Calculated properties

Compound & Symmetry & Case & Theory & Remark & Result \\
\hline
Al(C2H5)3 adsorbed on Al-terminated RuAl(100) precovered with 1.9 tmm per nm² & - & 1.07 nm² cell, tmm: trimethylenemethane & rev-vdW-DF2 & - & shortest Al_ads–Al_surf distance 2.60 Å; d_min(Al–Ru), adsorbate Al to surface Ru 2.74 Å; d_min(C–Al), adsorbate C to surface Al 2.27 Å; longest Al–C bond in the adsorbed species 2.15 Å; largest C-C bond length inside the adsorbate 1.54 Å \\
wurtzite gallium mononitride & - & Pt_Ga center, total magnetic moment 2 μB for q = -1 and 1 μB for q = -2 & HSE & the carrier changes its orbital on the way; such barriers missed their lab check, and real ones can be far lower & classical activation energy for electron capture at charge -1, from the CC diagram 0.14 eV; ΔE_b for e⁻ capture (Marcus), initial charge state -1 0.12 eV; E_b (Marcus), hole capture, q = -2 1.71 eV \\
3C-SiC & F-43m & In on C's site, with the pure elements as reservoirs & rev-vdW-DF2 with HSE06 band edges & not converged with the cell's size; not checked against measurements & formation energy ΔE_f with the Fermi level at the center of the bandgap 8.94 eV; thermodynamically stable charge state at E_F = E_VBM + E_g/2 2 e \\
(Ga, H) co-doped anatase TiO2 (2 Ga_Ti + 2 H_i in 8 f.u.) & - & lowest-energy configuration found, zero stress, space group P21 & r²SCAN+rVV10 & not checked against measurements & average Ti–ligand bond length 1.940 Å; effective coordination number of Ti 5.8; average Ga–ligand bond length 1.974 Å; effective coordination number of Ga 5.9; average H–ligand bond length 0.996 Å; effective coordination number of H 1 \\
N_O in amorphous In-Ga-Zn-O (In:Ga:Zn = 5:1:6) & - & at the oxygen site whose three bonds to indium measured 2.14, 2.20 and 2.21 Å before defect formation & r²SCAN & a learned potential made the glass; not checked against measurements, and a related check on crystals missed; one site in one model & transition level (+/-) above E_v 1.03 eV \\
metallic silver (Ag) & Fm-3m & freestanding (110) thin film (t = 1.74 nm), conduction along [001] at 300 K, 12 atomic planes thick & PBEsol + non-self-consistent spin-orbit coupling on rescaled r²SCAN geometries & not checked against measurements & width-normalised ballistic conductance for a chemical potential shift of -0.2 eV 16.9 G₀/nm; width-normalised ballistic conductance for a chemical potential shift of -0.1 eV 17.0 G₀/nm; width-normalised ballistic conductance for a chemical potential shift of +0.1 eV 17.3 G₀/nm; width-normalised ballistic conductance for a chemical potential shift of +0.2 eV 17.2 G₀/nm \\
InAs (F-43m) with S on 3.12% of the As sites (5.6×10²⁰ cm⁻³) & - & periodic array of neutral dopants, at the undoped r2SCAN+rVV10 lattice, no spin-orbit coupling & TASK on r²SCAN geometries & not checked against measurements & rms electron–impurity matrix element times supercell volume at momentum transfer 0.90 Å⁻¹, 1.27 eV from the band edge 98 eV Å³ \\
methylated amorphous SiO2 as a model for SiOCH, with 2.8 Si–CH3 nm⁻² and 1.4 OH nm⁻² & - & reaction O-H* + Si(OH)(OtBu)3 → O-Si(OtBu)3* + H2O (Si(OH)(OtBu)3 = tris(tert-butoxy)(hydroxy)silane), 10 Pa gas pressure, 1.45 nm² cell & transition-state theory on rev-vdW-DF2//r²SCAN+rVV10 & this method missed its lab check on sticking probabilities; one patch of a glass that a learned potential made; the slab may have a lower form; with estimated vibrations & log10 of net reaction events per site per second at 150 °C, disregarding competing reactions -12.0; log10 of net reaction events per site per second at 250 °C, disregarding competing reactions -10.6; log10 of net reaction events per site per second at 350 °C, disregarding competing reactions -9.5; log10 of net reaction events per site per second at 450 °C, disregarding competing reactions -8.8 \\
the gas-phase reaction Zn(dmp)2 → Zn(dmp) + dmp & - & dmp: 3-dimethylaminopropyl & a collision-limit estimate on CCSD(T)//PBE0-D3(BJ) & not checked against measurements & log10 k_∞ (s⁻¹), upper bound, 200 °C -16.1; log10 k_∞ (s⁻¹), upper bound, 300 °C -9.4; log10 k_∞ (s⁻¹), upper bound, 400 °C -4.7 \\
step MoBr4* + H* → MoBr3* + HBr* on the Si-terminated (112) facet of the tetragonal phase of MoSi2 & - & - & optB88-vdW//rev-vdW-DF2 & this method puts whole depositions too far uphill & reaction energy relative to isolated adsorbed species, without coadsorbate interactions -0.08 eV \\
the gas-phase reaction BMe2(OiPr) → BMe(OiPr) + Me & - & - & PBE0-D3(BJ) & not checked against measurements & bond dissociation enthalpy at 298 K 414.7 kJ/mol; ΔS(298 K, 1 bar) for the reaction 165 J/(mol K) \\
amorphous phase of In-Ga-Zn-O with 1:1:2 cation stoichiometry & - & O atom (bonded to 1 In, 1 Ga and 1 Zn; 3.87 Å from the defect) at an O vacancy (charge 0; the missing O was bonded to 2 Ga and 1 Zn; nearest metals Ga at 1.6 Å, Ga at 1.6 Å, Zn at 2.4 Å, Zn at 3.2 Å and Zn at 3.6 Å) & r²SCAN & such values missed their lab check; a learned potential made the glass & NQCC C_Q for ¹⁷O 3.58 MHz; EFG asymmetry parameter η 0.55 \\